isolated slab with 3 metal-atom layers built from bulk P21/c HfO$_{2}$ in the (111) orientation, in-plane lattice relaxed, with areas as cut, bare
functional: HSE06 on r2SCAN+rVV10 geometries
remark: not checked against measurements
surface energy γ (mean of both faces): 1.23 J m-2
energy above the bulk monoclinic (P21/c) polymorph: 621.7 meV per cation
absolute vacuum-level difference between the two surfaces: 0.00 eV

the reaction TiCl4* + SiI3* → TiCl3* + SiClI3* on Si-terminated C49-TiSi2(021) (axes a < c < b)
functional: harmonic transition-state theory on r2SCAN+rVV10//rev-vdW-DF2
remark: the same calculation in rev-vdW-DF2 missed its lab check on barriers; the surface itself rearranges; close to its periodic image, so may depend on the cell's size; DFT didn't follow the whole path
log10 of the reverse rate coefficient in s⁻¹ per surface site at 300 °C, for unit coverages of the reacting species: 11.9

gaseous Ru(Me-amd)2(CO)2, Me-amd: N,N'-dimethylacetamidinato
functional: PBE0-D3(BJ)
dipole moment: 4.41 D
highest occupied molecular orbital eigenvalue, ε$_{HOMO}$: -5.48 eV
computed energy difference between the LUMO and the HOMO: 5.08 eV
zero-point correction: 737.0 kJ mol⁻¹
standard absolute molar entropy, 298 K: 647 J/(mol K)
strongest infrared absorption peak, harmonic wavenumber: 2054 1/cm

t-ZrO$_{2}$:Ag (P42/nmc) with 6.25% Ag on the cation sublattice and 4.69% charge-compensating V_O on the O sublattice, stress-free, one quasi-random Zr30Ag2O61 cell
functional: r2SCAN+rVV10
mean atomic charge of Ag from Bader analysis: 0.66 e
mean atomic charge of Zr from Bader analysis: 2.69 e
mean atomic charge of O from Bader analysis: -1.34 e

180° DW on (010) in o-ZrO$_{2}$ (Pca21), with the tetragonal pattern kept and the polar layers shifted by half a cell, strained across the polar axis by 0% along a and +3% along b
functional: HSE06 on r2SCAN+rVV10 geometries
remark: not checked against measurements
domain wall energy: 202.3 mJ/m²
areal energy barrier for the whole domain wall to move by one step, oxygen not leaving its cation tetrahedron: 62.4 mJ/m²

surface reaction Al(CH$_{3}$)$_{3}$Cl(ads) + MoCl$_{3}$(ads) → Al(CH$_{3}$)$_{2}$Cl(ads) + Mo(CH$_{3}$)Cl$_{3}$(ads) on Mo(111)
functional: RPBE//rev-vdW-DF2
remark: this method puts whole depositions too far uphill
reaction energy at infinite separation of the adsorbed species: -0.40 eV

Nb$_{3}$B$_{4}$ (Immm, #71), r2SCAN structure, axes a < b < c
functional: HSE
ρ₀λ product along a (constant mean free path approximation): 8.83 ×10⁻¹⁶ Ω m²
ρ₀λ product along b (constant mean free path approximation): 11.1 ×10⁻¹⁶ Ω m²
ρ₀λ product along c (constant mean free path approximation): 12.9 ×10⁻¹⁶ Ω m²
product of bulk resistivity and electron mean free path ρ$_{0λ}$ (constant λ, conductivity averaged over directions): 10.7 ×10⁻¹⁶ Ω m²

amorphous Si$_{3}$N$_{4}$ surface with 4.3 NH$_{2}$ nm⁻² and 4.3 NH nm⁻², reaction N-H* + Ru(tmm)(CO)3 → N-Ru(CO)3(tmm·H)* (Ru(tmm)(CO)3 = tricarbonyl(trimethylenemethane)ruthenium) at a full inhibitor layer of butanal (bound by butanal → C4H8O*; 0.9 per nm²), 1.16 nm² cell
functional: ωB97M-V//r2SCAN+rVV10
remark: not checked against measurements; its edge-sharing tetrahedra may be unusually reactive; one patch of a glass that a learned potential made; the slab has a lower form
reaction energy before product desorption, relative to the separated reactants: -0.43 eV

gaseous CH2FBr, name: bromofluoromethane
functional: ωB97X-D3(BJ)
net atomic charge of carbon in the Hirshfeld scheme: 0.03 e
Hirshfeld net atomic charge on each hydrogen: 0.06 e
net atomic charge of fluorine in the Hirshfeld scheme: -0.10 e
net atomic charge of bromine in the Hirshfeld scheme: -0.05 e

splitting of Rh(CH$_{3}$)(CO)$_{2}$* into co-products Rh(CO)$_{2}$* and CH$_{3}$* on the (211) face of rhodium
functional: rev-vdW-DF2
d$_{TS}$(Rh-C), breaking bond: 2.68 angstrom
ν$_{imag}$ of the transition state (magnitude, slab frozen): 120 1/cm
total net Bader charge of the adsorbed species in the TS geometry: -0.40 e
ZPE correction to the forward barrier: -0.03 eV

initially bare Si0.5Ge0.5(100), with buckled dimers (p(2×2)), after adsorbing 6.5 HCl per nm², 1.23 nm² cell
functional: r2SCAN+rVV10
remark: a rebuilt layer, which a real surface needn't reach; from a provisional projection; one random arrangement of the alloy
pre-modification ⟨ICOHP(Si–Ge)⟩ over unbroken backbonds of outward-displaced surface Si coordinated by 3 added Cl: -5.12 eV
⟨ICOHP⟩ of intact Si–Ge back bonds after modification (lifted surface Si carrying 3 added Cl): -5.66 eV

HfCp2Cl2 adsorbed on bare θ-TaN(0001), ending in Ta, coverage 1.12 per nm², intact
functional: vdW-DF2
remark: the same calculation in r2SCAN+rVV10 missed its lab check; partly dissociated, with a bond stretched by over 18%; the surface is metastable, as it has a lower form; at best metastable, as a reacted form is lower in r2SCAN+rVV10
adsorbate binding energy E$_{b}$ (more negative = stronger binding): -1.31 eV

polar o-ZrO$_{2}$ with 3.12% of the cations replaced by Ca and 1.56% of the O sites left vacant as compensation, (111) film at +2% biaxial strain, one quasi-random Zr31CaO63 cell
functional: r2SCAN+rVV10
average effective coordination number of Ca: 6.0
mean bond length at Ca sites: 2.318 angstrom
average effective coordination number of Zr: 6.5
mean bond length at Zr sites: 2.150 angstrom
average effective coordination number of O: 3.3
mean bond length at O sites: 2.153 angstrom

gas-phase reaction Al(hfac)Cl2 → Al(CF3C(O)CHCO)Cl2 + CF3, hfac: hexafluoroacetylacetonate
functional: a collision-limit estimate on ωB97M-V//PBE0-D3(BJ) with Lindemann falloff
remark: not checked against measurements
log k upper limit (base 10, k in s⁻¹) at 300 °C and 100 Pa N$_{2}$: -16.0

gas-phase reaction SiMe2(NH2)2 → SiMe(NH2)2 + Me
functional: a collision-limit estimate on ωB97M(2)//PBE0-D3(BJ)
remark: not checked against measurements
log10 of the upper limit to the high-pressure-limit rate constant (s⁻¹) at 200 °C: -24.5
log10 of the upper limit to the high-pressure-limit rate constant (s⁻¹) at 300 °C: -16.9
log10 of the upper limit to the high-pressure-limit rate constant (s⁻¹) at 400 °C: -11.6

gas-phase reaction Ru(CO)4(CNMe) → Ru(CO)4 + CNMe, CNMe: methyl isocyanide
functional: PBE0-D3(BJ)
d(Ru-C) to the leaving ligand in the reactant: 1.992 angstrom
total WMBO to the leaving ligand: 0.66
relaxed bond stiffness (inverse compliance) of the bond being cleaved: 226 N/m
Bader charge of the leaving ligand in the reactant: 0.04 e
electronic bond dissociation energy without fragment relaxation: 252 kJ mol⁻¹

TiO$_{2}$/HfO$_{2}$ superlattice (rutile phase, (110) stacking), 2 and 2 cation planes in turn, stress-free, space group P-1, the ideal rutile cell's axes a ≤ b, single domain at 0 K and fixed strain
functional: DFT-LDA
remark: the same calculation in r2SCAN+rVV10 missed its lab check; undoped rutile TiO2 comes out much too soft
average total (electronic + ionic) dielectric constant: 50.3
out-of-plane static dielectric constant: 43.5
ε$_{a}$(0): 34.6
total (electronic + ionic) dielectric constant along b: 36.2
static dielectric constant along c: 80.1

bare W(110), reaction AlCl3 → AlCl2* + Cl* at a full inhibitor layer of butanethiol (bound by BuSH → C4H9* + S* + ½ H2; 2.7 per nm²), 1.48 nm² cell
functional: r2SCAN+rVV10
remark: an unconfirmed saddle; the inhibitors move aside, over an unknown barrier
r‡(Al–Cl) for the reacting atoms: 2.81 angstrom
r‡(Al–W) for the reacting atoms: 2.85 angstrom
r‡(Cl–W) for the reacting atoms: 2.48 angstrom

isolated neutral Zn–Tl atom pair, lowest electronic state found, relative to the separate atoms
functional: scalar-relativistic LDA
remark: not checked against measurements; lacks spin-orbit coupling, which matters here
interatomic potential at 1.8 Å: 5.237 eV
interatomic potential at 2 Å: 1.671 eV
interatomic potential at 2.2 Å: 0.159 eV
interatomic potential at 2.4 Å: -0.442 eV
interatomic potential at 2.6 Å: -0.632 eV

dinickel silicide (Ni$_{2}$Si) (Pnma, #62), Ni-site Ti, the 4c Ni site whose nearest neighbor is Si at 2.29 Å
functional: LAK + defect scattering theory
remark: not checked against measurements
direction-averaged residual resistivity per atomic percent in the dilute limit: 42.7 μΩ cm per at.%

gaseous Nb(NtBu)Cl2, name: (tert-butylimido)dichloroniobium
functional: binary-encounter-Bethe (BEB) theory on Hartree-Fock orbitals with an ωB97M-V threshold
remark: not checked against measurements; Hartree-Fock's electronic state may differ from DFT's
total ionisation cross section σ$_{ion}$ for 70 eV electrons: 22.2 Å²
total ionisation cross section σ$_{ion}$ for 100 eV electrons: 21.6 Å²
total ionisation cross section σ$_{ion}$ for 200 eV electrons: 17.2 Å²
total ionisation cross section σ$_{ion}$ for 500 eV electrons: 10.1 Å²
total ionisation cross section σ$_{ion}$ for 1000 eV electrons: 6.09 Å²

gas-phase reaction BH2N(C(CH3)(NCH3))(CH3) → CH3NC(CH3)NCH2 + BH3
functional: rev-vdW-DF2//PBE0-D3(BJ)
remark: the same calculation in ωB97M-V missed its lab check on main-group barriers; the saddle lies below the separated products
ΔH‡(298 K), single step: 125.5 kJ mol⁻¹

Ru(0001) slab with an ordered (2×2) overlayer of O adatoms in threefold hcp positions (¼ monolayer), surface Ru atom (bonded to H and 9 Ru; 1.2 Å below the adsorbate-free surface's top heavy atom; one of 2 alike) beside reacted SiH3(NMe2) (split into C2H7NSi (on Ru) and 2 × H (on Ru)), coverage 0.99 per nm²
functional: RPBE ΔSCF on r2SCAN+rVV10 geometries
remark: its lab check passed, but had no case like this; other products may be lower
Ru 3d5/2 core-electron binding energy (CEBE) from E$_{F}$ on a scale anchored to one measured line: 279.55 eV
binding energy offset of the ruthenium 3d5/2 photoemission peak from the substrate's own peak: -0.45 eV

TiPt$_{8}$ (I4/mmm, #139), averaged over orientations, single crystal with fully diffuse surfaces
functional: r2SCAN+SOC + a Boltzmann size-effect model
remark: not checked against measurements; its bulk resistivity comes from a calculation that missed its lab check
thin-film resistivity at 295 K and 5 nm thickness: 27.8 μΩ cm
thin-film resistivity at 295 K and 10 nm thickness: 23.1 μΩ cm
thin-film resistivity at 295 K and 20 nm thickness: 20.7 μΩ cm
thin-film resistivity at 295 K and 50 nm thickness: 19.3 μΩ cm